Simulation summary

According to PET-OMat-S (machine-learned potential), WTeO6 (space group P4/mmm) has a bulk modulus K of 182 GPa. According to DFT-PBE, MgZnSn$_{2}$O$_{6}$ (space group R3) ((11$\bar{2}$0) plane strained biaxially by +2%) (remark: doubtful) has an orientationally averaged effective hole mass (harmonic average) of 2.304 mₑ. At the DFT-HSE06 level, a nanosheet of WSe$_{2}$ (ε$_{biax}$ = +4% in plane) shows an E$_{vac}$ − E$_{VBM}$ of 5.63 eV. According to DFT-PBEsol, Li2CrF6 (space group P42/mnm) (+0.5% uniaxial strain along [001]) has a computed bandgap energy of 0.00 eV. At the SevenNet-0 (machine-learned potential) level, Mn$_{5}$FeSn$_{2}$ (space group Amm2) (remark: without LO-TO splitting) shows an ω$_{max}$(Γ) of 254 cm⁻¹. At the vdW-DF-cx level, TiPt$_{3}$Si$_{3}$Ge (space group Pm) shows a computed bandgap energy of 0.00 eV. According to PET-MAD-S 1.6 (machine-learned potential), SrTiO$_{3}$ (space group Amm2) (under uniaxial strain of +0.8% in the [100] direction) has an energy relative to the unstrained structure of 0.620 meV/atom and a uniaxial normal stress (compression negative) of 2.083 GPa. At the MACE-MPA-0 (machine-learned potential) level, Mg$_{4}$MnO$_{5}$ (space group R$\bar{3}$m) (under uniaxial strain of +1.6% in the [0001] direction) shows a mean atomic volume of 10.2 Å³/atom.